Relaxed structures from a DFT study of Ge on As's site at the Ga core of the perfect 60° dislocation in GaAs (F-43m)

They can include metastable forms and reference structures, such as a clean host or a free molecule. Learned potentials proposed many of the starting structures, and made any amorphous part.

The defect in the dipole's cell (As287Ga288Ge, charge +1), relaxed in r2SCAN:
576
Lattice="18.9511 -19.7375 -0.8986 22.6495 19.7375 0.508 0 0 16.0337" pbc="T T T"
As 24.823 -0.434 -0.23
As 23.017 -3.703 0.006
Ga 18.336 -2.877 -0.011
Ga 25.336 -2.877 0.009
Ga 23.188 -6.168 0.137
As 16.094 -3.75 0.079
As 20.642 -16.859 0.211
Ga 23.021 -16.022 0.206
As 23.189 -13.556 0.236
As 25.609 -10.273 0.229
Ga 20.932 -9.45 0.221
As 20.877 -6.988 0.159
As 27.977 -6.918 0.203
Ga 16.27 -6.192 0.219
Ge 30.35 -3.415 0.196
Ga 16.118 -16.039 0.267
As 16.277 -13.583 0.329
Ga 25.554 -12.76 0.25
Ga 18.581 -12.741 0.266
As 18.626 -10.283 0.267
Ga 27.954 -9.424 0.268
Ga 30.317 -5.922 0.266
Ga 14.07 -9.483 0.385
As 14.012 -7.059 0.387
Ga 11.643 -3.014 0.407
As 11.136 -0.641 0.38
As 11.786 -10.292 0.514
Ga 32.793 -2.751 0.489
Ga 9.476 -6.368 0.62
As 7.163 -7.05 0.726
As 9.47 -3.986 0.747
As 40.425 -0.435 0.665
As 33.529 -0.338 0.741
Ga 35.906 0.437 0.694
As 36.461 2.863 0.841
Ga 5.172 -2.851 0.878
Ga 1.193 0.441 1.047
Ga 32.139 3.962 1.01
Ga 34.444 7.039 0.963
As 5.709 -0.436 1.073
Ga 8.133 0.34 1.068
As 8.821 2.75 1.138
As 29.903 3.1 1.149
As 32.13 6.352 1.067
Ga 27.563 7.074 1.245
Ga 29.816 10.279 1.166
Ga 11.357 3.461 1.266
As 11.315 6.008 1.25
Ga 13.652 6.931 1.327
As 13.657 9.447 1.276
As 27.523 9.495 1.261
Ga 15.999 10.277 1.349
Ga 25.332 13.592 1.34
Ga 25.448 3.744 1.419
As 18.404 6.153 1.41
As 25.312 6.19 1.358
Ga 20.71 6.983 1.406
As 20.669 9.446 1.377
Ga 22.972 10.283 1.352
As 23.029 12.742 1.381
As 16.062 12.763 1.354
Ga 18.418 13.559 1.395
As 25.507 16.044 1.422
As 14.442 -0.537 1.544
As 16.253 2.836 1.464
As 23.211 2.859 1.511
Ga 18.556 3.688 1.495
As 18.621 16.024 1.458
Ga 20.99 16.863 1.465
As 21.363 -0.438 1.75
Ga 16.675 0.39 1.667
Ga 23.626 0.417 1.732
As 28.251 -0.356 1.788
As 19.516 -3.712 2.016
Ga 21.799 -2.881 1.98
As 26.602 -3.645 2.07
Ga 14.93 -2.921 2.064
Ga 28.968 -2.78 2.086
Ga 30.265 0.88 2.053
Ga 19.532 -16.023 2.221
Ga 22.041 -12.731 2.24
As 22.096 -10.265 2.228
Ga 24.428 -9.447 2.221
As 17.422 -7.011 2.224
As 24.395 -6.971 2.157
Ga 19.703 -6.169 2.154
Ga 26.728 -6.126 2.172
As 17.197 -16.886 2.261
As 19.711 -13.564 2.264
Ga 15.181 -12.733 2.346
As 29.122 -10.312 2.29
Ga 17.486 -9.46 2.275
As 31.478 -6.893 2.297
As 15.201 -10.296 2.376
Ga 12.872 -6.265 2.408
As 12.745 -3.852 2.393
Ga 10.64 -9.523 2.54
Ga 33.847 -6.113 2.454
As 34.016 -3.628 2.487
As 10.615 -7.125 2.598
Ga 36.438 -2.871 2.57
As 36.973 -0.435 2.688
Ga 39.345 0.415 2.678
Ga 6.075 -6.205 2.753
Ga 8.462 -3.088 2.792
Ga 32.575 0.711 2.767
As 6.161 -3.774 2.858
Ga 35.456 3.783 2.861
As 35.539 6.207 2.948
As 2.27 -0.411 3.047
As 33.167 3.072 2.984
As 9.046 -0.722 3.095
Ga 4.647 0.441 3.075
As 5.203 2.868 3.107
Ga 7.652 3.628 3.136
Ga 30.997 7.112 3.093
As 30.965 9.514 3.149
Ga 28.765 3.896 3.171
As 7.761 6.118 3.16
As 28.717 6.306 3.232
Ga 10.141 6.902 3.233
As 12.667 2.711 3.309
As 24.112 9.459 3.349
Ga 12.494 10.33 3.262
Ga 26.394 10.307 3.28
As 26.427 12.744 3.329
Ga 13.147 0.246 3.429
As 26.592 2.922 3.436
Ga 14.989 3.641 3.425
As 14.879 6.124 3.355
As 21.881 6.16 3.416
Ga 17.205 6.969 3.4
Ga 24.16 7.008 3.365
As 17.179 9.446 3.362
Ga 19.506 10.266 3.381
As 19.572 12.733 3.397
Ga 21.899 13.567 3.393
Ga 24.432 16.892 3.44
As 19.765 2.858 3.525
Ga 22.043 3.702 3.499
As 22.1 16.027 3.46
As 17.896 -0.442 3.718
Ga 20.161 0.41 3.714
Ga 27.039 0.505 3.732
As 24.818 -0.431 3.783
As 23.008 -3.704 4.02
Ga 18.336 -2.877 3.998
Ga 25.32 -2.874 4.018
Ga 23.188 -6.17 4.144
As 16.094 -3.75 4.088
As 20.643 -16.858 4.219
Ga 23.023 -16.021 4.214
As 23.191 -13.555 4.244
As 25.612 -10.268 4.236
Ga 20.932 -9.451 4.229
As 20.877 -6.989 4.167
As 27.966 -6.913 4.208
Ga 16.27 -6.192 4.227
As 30.339 -3.435 4.204
Ga 16.115 -16.041 4.274
As 16.276 -13.584 4.338
Ga 25.557 -12.758 4.258
Ga 18.58 -12.742 4.274
As 18.626 -10.284 4.275
Ga 27.96 -9.429 4.274
Ga 30.317 -5.986 4.274
Ga 14.07 -9.483 4.394
As 14.012 -7.059 4.396
Ga 11.643 -3.014 4.415
As 11.136 -0.641 4.389
As 11.786 -10.293 4.523
Ga 32.871 -2.76 4.494
Ga 9.476 -6.368 4.628
As 7.163 -7.05 4.734
As 40.428 -0.435 4.674
As 33.498 -0.329 4.741
Ga 35.902 0.432 4.699
As 9.471 -3.986 4.756
As 36.455 2.86 4.848
Ga 5.172 -2.851 4.886
Ga 32.138 3.959 5.016
Ga 34.443 7.038 4.971
As 5.708 -0.436 5.082
Ga 8.133 0.34 5.076
Ga 1.195 0.442 5.056
As 8.821 2.749 5.146
As 32.13 6.349 5.074
As 29.9 3.105 5.162
Ga 29.815 10.28 5.174
Ga 11.357 3.46 5.274
As 11.316 6.007 5.258
Ga 13.653 6.926 5.337
Ga 27.563 7.073 5.253
As 13.66 9.442 5.285
As 27.523 9.495 5.268
Ga 25.332 13.591 5.349
Ga 25.446 3.747 5.433
As 18.405 6.153 5.418
As 25.311 6.192 5.369
Ga 20.711 6.983 5.415
As 20.669 9.445 5.385
Ga 16.002 10.274 5.357
Ga 22.972 10.283 5.36
As 23.029 12.741 5.389
As 16.066 12.762 5.36
Ga 18.422 13.558 5.405
As 25.507 16.044 5.43
As 16.252 2.836 5.473
As 23.21 2.86 5.52
Ga 18.556 3.688 5.504
As 18.626 16.023 5.466
Ga 20.994 16.863 5.474
As 14.442 -0.537 5.552
Ga 16.675 0.39 5.676
Ga 23.622 0.418 5.744
As 21.36 -0.438 5.76
As 28.269 -0.366 5.783
As 19.513 -3.713 6.027
Ga 21.795 -2.881 5.992
As 26.608 -3.654 6.069
Ga 14.93 -2.921 6.072
Ga 28.966 -2.782 6.134
Ga 30.266 0.89 6.072
Ga 19.532 -16.023 6.229
Ga 22.042 -12.731 6.248
As 22.097 -10.265 6.236
Ga 24.429 -9.448 6.23
As 17.422 -7.011 6.233
As 24.394 -6.972 6.166
Ga 19.703 -6.17 6.163
Ga 26.727 -6.134 6.188
As 17.196 -16.885 6.268
As 19.711 -13.563 6.272
As 29.121 -10.314 6.3
Ga 17.486 -9.46 6.284
As 31.481 -6.89 6.316
Ga 15.18 -12.733 6.354
As 15.201 -10.297 6.384
Ga 12.872 -6.265 6.416
As 12.745 -3.852 6.401
Ga 10.64 -9.523 6.548
Ga 33.857 -6.125 6.461
As 34.019 -3.64 6.512
As 10.614 -7.125 6.606
Ga 36.449 -2.869 6.576
As 36.968 -0.434 6.696
Ga 39.345 0.416 6.685
Ga 6.076 -6.205 6.762
Ga 8.463 -3.088 6.8
Ga 32.569 0.715 6.788
As 6.162 -3.775 6.866
Ga 35.458 3.783 6.869
As 33.168 3.075 6.993
As 35.539 6.206 6.956
As 9.046 -0.722 7.103
As 2.271 -0.411 7.056
Ga 4.648 0.442 7.084
As 5.203 2.868 7.116
Ga 7.653 3.628 7.145
Ga 30.997 7.111 7.1
Ga 28.763 3.9 7.183
As 7.761 6.118 7.169
As 28.716 6.309 7.241
Ga 10.142 6.898 7.241
As 30.965 9.513 7.157
As 12.668 2.711 7.317
Ga 12.493 10.322 7.267
Ga 26.395 10.305 7.288
As 26.428 12.742 7.337
Ga 13.146 0.245 7.437
As 26.597 2.91 7.44
Ga 14.99 3.639 7.434
As 14.88 6.122 7.365
As 21.881 6.16 7.425
Ga 17.206 6.967 7.408
Ga 24.16 7.009 7.375
As 17.181 9.444 7.37
As 24.112 9.459 7.358
Ga 19.508 10.264 7.389
As 19.574 12.731 7.407
Ga 21.901 13.566 7.402
Ga 24.434 16.893 7.448
As 19.765 2.858 7.534
Ga 22.042 3.702 7.508
As 22.102 16.026 7.47
As 17.895 -0.442 7.727
Ga 20.16 0.411 7.724
Ga 27.051 0.49 7.741
As 24.823 -0.433 7.79
As 23.016 -3.704 8.025
Ga 18.334 -2.877 8.007
Ga 25.332 -2.874 8.032
As 16.092 -3.751 8.097
As 20.642 -16.858 8.228
Ga 23.023 -16.021 8.223
As 25.611 -10.269 8.246
Ga 20.933 -9.451 8.237
As 20.878 -6.988 8.176
As 27.963 -6.917 8.222
Ga 16.27 -6.193 8.236
Ga 23.189 -6.17 8.154
As 30.341 -3.439 8.21
Ga 16.117 -16.04 8.284
As 16.276 -13.584 8.346
As 23.191 -13.555 8.253
Ga 25.557 -12.759 8.267
Ga 18.58 -12.741 8.282
As 18.626 -10.284 8.284
Ga 27.96 -9.434 8.286
Ga 30.31 -5.994 8.291
Ga 14.07 -9.483 8.402
As 14.012 -7.059 8.404
Ga 11.643 -3.014 8.423
As 11.136 -0.642 8.397
As 11.786 -10.293 8.531
Ga 32.877 -2.753 8.512
Ga 9.476 -6.368 8.637
As 7.163 -7.05 8.743
As 40.425 -0.434 8.682
Ga 35.905 0.435 8.711
As 9.47 -3.986 8.764
As 33.499 -0.326 8.755
Ga 5.174 -2.851 8.894
As 36.457 2.862 8.857
Ga 32.137 3.961 9.026
Ga 34.443 7.038 8.98
As 5.71 -0.436 9.09
Ga 8.133 0.339 9.085
Ga 1.194 0.442 9.065
As 32.13 6.351 9.083
As 8.821 2.749 9.155
As 29.9 3.107 9.172
Ga 29.816 10.279 9.182
Ga 11.357 3.459 9.283
As 11.316 6.006 9.267
Ga 13.653 6.926 9.344
Ga 27.564 7.072 9.263
As 13.66 9.444 9.293
As 27.523 9.494 9.278
Ga 25.45 3.741 9.437
As 18.405 6.152 9.427
As 25.312 6.188 9.374
Ga 20.711 6.982 9.423
As 20.67 9.444 9.394
Ga 16.003 10.271 9.366
Ga 22.973 10.283 9.369
As 23.031 12.741 9.397
As 16.068 12.758 9.372
Ga 18.425 13.556 9.413
Ga 25.333 13.591 9.356
As 25.509 16.044 9.438
As 16.253 2.835 9.481
As 23.212 2.858 9.528
Ga 18.556 3.687 9.513
As 18.625 16.022 9.476
Ga 20.995 16.863 9.482
As 14.442 -0.537 9.561
Ga 16.675 0.389 9.684
As 21.362 -0.438 9.767
As 28.269 -0.364 9.798
Ga 23.626 0.416 9.754
As 19.516 -3.712 10.033
Ga 21.798 -2.881 9.999
As 26.609 -3.653 10.082
Ga 14.929 -2.921 10.082
Ga 28.967 -2.781 10.148
Ga 30.265 0.894 10.087
Ga 19.531 -16.023 10.238
As 22.097 -10.265 10.245
Ga 24.429 -9.448 10.24
As 17.422 -7.011 10.241
As 24.394 -6.972 10.176
Ga 19.704 -6.169 10.171
Ga 26.727 -6.134 10.205
As 17.196 -16.885 10.278
As 19.711 -13.563 10.281
Ga 22.042 -12.731 10.257
As 29.121 -10.314 10.311
Ga 17.486 -9.46 10.292
As 31.48 -6.889 10.328
Ga 15.181 -12.732 10.363
As 15.201 -10.296 10.393
Ga 12.872 -6.265 10.425
As 12.744 -3.852 10.41
Ga 33.857 -6.125 10.471
As 34.018 -3.64 10.525
Ga 10.64 -9.524 10.557
As 10.614 -7.125 10.615
Ga 36.449 -2.869 10.586
As 36.965 -0.433 10.708
Ga 39.343 0.416 10.695
Ga 6.076 -6.206 10.77
Ga 8.463 -3.089 10.808
Ga 32.568 0.719 10.806
As 6.162 -3.775 10.875
Ga 35.459 3.783 10.879
As 33.17 3.077 11.001
As 35.539 6.207 10.965
As 9.047 -0.722 11.112
As 2.272 -0.411 11.063
Ga 4.649 0.442 11.092
As 5.203 2.868 11.124
Ga 30.997 7.111 11.11
Ga 7.653 3.628 11.153
Ga 28.765 3.897 11.197
As 7.761 6.118 11.178
As 30.965 9.513 11.165
As 12.667 2.71 11.326
As 28.718 6.307 11.251
Ga 10.141 6.897 11.251
Ga 12.493 10.321 11.276
Ga 26.394 10.307 11.296
As 26.428 12.743 11.346
Ga 13.147 0.245 11.445
As 26.597 2.913 11.448
Ga 14.989 3.638 11.441
As 14.88 6.121 11.371
As 21.881 6.159 11.433
Ga 17.206 6.967 11.416
Ga 24.161 7.006 11.382
As 17.181 9.443 11.379
As 24.113 9.457 11.366
Ga 19.508 10.264 11.397
As 19.576 12.73 11.415
Ga 21.901 13.566 11.41
As 19.766 2.857 11.542
Ga 22.043 3.701 11.516
As 22.104 16.026 11.476
Ga 24.436 16.892 11.455
As 17.896 -0.442 11.735
Ga 20.161 0.41 11.731
As 24.824 -0.434 11.797
Ga 27.05 0.498 11.758
As 23.015 -3.704 12.031
Ga 18.336 -2.877 12.015
Ga 25.331 -2.876 12.05
As 16.093 -3.75 12.104
As 20.643 -16.859 12.236
Ga 23.023 -16.021 12.231
Ga 20.932 -9.451 12.246
As 20.877 -6.988 12.184
As 27.964 -6.915 12.235
Ga 16.27 -6.192 12.244
Ga 23.188 -6.169 12.165
As 30.329 -3.434 12.216
Ga 16.116 -16.041 12.293
As 23.191 -13.555 12.261
Ga 25.556 -12.758 12.276
Ga 18.58 -12.742 12.291
As 18.626 -10.284 12.292
As 25.611 -10.269 12.255
Ga 27.96 -9.43 12.298
Ga 30.313 -5.988 12.307
As 16.276 -13.584 12.355
Ga 14.071 -9.483 12.411
As 14.012 -7.059 12.412
Ga 11.643 -3.014 12.432
As 11.136 -0.642 12.407
As 11.786 -10.292 12.54
Ga 32.871 -2.762 12.529
Ga 9.476 -6.368 12.645
As 40.428 -0.435 12.689
Ga 35.899 0.434 12.725
As 7.163 -7.05 12.751
As 9.47 -3.986 12.773
As 33.493 -0.328 12.77
Ga 5.173 -2.852 12.903
As 36.456 2.861 12.867
Ga 32.139 3.962 13.036
Ga 34.444 7.039 12.989
As 5.709 -0.436 13.098
Ga 8.133 0.34 13.093
Ga 1.195 0.442 13.072
As 32.13 6.351 13.092
As 8.821 2.749 13.163
As 29.906 3.097 13.181
Ga 29.815 10.279 13.191
Ga 11.357 3.459 13.291
As 11.315 6.006 13.276
Ga 27.563 7.075 13.27
As 13.661 9.439 13.299
As 27.522 9.496 13.285
Ga 25.45 3.741 13.448
As 18.405 6.153 13.435
As 25.312 6.188 13.383
Ga 13.653 6.924 13.351
Ga 20.711 6.982 13.431
As 20.669 9.445 13.403
Ga 16.002 10.273 13.373
Ga 22.972 10.283 13.377
As 23.03 12.741 13.406
As 16.067 12.759 13.381
Ga 18.423 13.557 13.42
Ga 25.332 13.591 13.366
As 25.508 16.044 13.447
As 16.252 2.836 13.49
As 23.211 2.858 13.536
Ga 18.556 3.687 13.521
As 18.63 16.022 13.482
Ga 20.997 16.863 13.488
As 14.442 -0.537 13.57
Ga 16.675 0.39 13.693
As 21.362 -0.438 13.775
As 28.264 -0.367 13.795
Ga 23.626 0.416 13.76
As 19.516 -3.712 14.042
Ga 21.799 -2.882 14.007
As 26.622 -3.643 14.081
Ga 14.93 -2.921 14.09
Ga 30.261 0.884 14.117
Ga 19.531 -16.023 14.246
Ga 24.429 -9.446 14.249
As 17.422 -7.011 14.25
As 24.396 -6.97 14.184
Ga 19.703 -6.169 14.179
Ga 26.728 -6.124 14.219
Ga 28.998 -2.773 14.207
As 17.197 -16.886 14.286
As 19.711 -13.563 14.289
Ga 22.041 -12.731 14.265
As 22.096 -10.265 14.253
As 29.122 -10.314 14.32
Ga 17.487 -9.459 14.3
As 31.478 -6.898 14.341
Ga 15.181 -12.732 14.372
As 15.201 -10.296 14.401
Ga 12.873 -6.264 14.433
As 12.745 -3.852 14.418
Ga 33.849 -6.115 14.476
As 34.022 -3.633 14.546
Ga 10.641 -9.523 14.565
As 10.615 -7.124 14.623
Ga 36.441 -2.872 14.587
As 36.972 -0.436 14.714
Ga 39.344 0.415 14.701
Ga 6.075 -6.206 14.779
Ga 8.462 -3.089 14.817
Ga 32.572 0.715 14.831
As 6.161 -3.775 14.884
Ga 35.459 3.784 14.889
As 33.17 3.077 15.009
As 35.54 6.207 14.973
As 9.045 -0.722 15.12
As 2.271 -0.412 15.072
Ga 4.648 0.441 15.1
As 5.203 2.868 15.132
Ga 30.997 7.111 15.118
Ga 7.652 3.628 15.162
Ga 28.764 3.901 15.198
As 7.76 6.117 15.186
As 30.965 9.513 15.174
As 12.667 2.711 15.335
As 28.716 6.309 15.257
Ga 10.141 6.9 15.258
Ga 12.494 10.326 15.278
Ga 26.394 10.306 15.305
As 14.879 6.124 15.381
As 21.881 6.159 15.441
Ga 17.205 6.969 15.425
Ga 24.16 7.008 15.39
As 17.179 9.445 15.388
As 24.112 9.458 15.375
Ga 19.506 10.266 15.406
As 19.572 12.732 15.424
As 26.427 12.743 15.355
Ga 21.899 13.567 15.418
Ga 13.146 0.246 15.454
As 26.597 2.912 15.457
Ga 14.989 3.641 15.45
Ga 22.043 3.702 15.524
As 22.1 16.026 15.487
Ga 24.433 16.892 15.465
As 19.765 2.858 15.551
As 17.896 -0.442 15.744
Ga 20.162 0.41 15.739
Ga 27.052 0.491 15.758
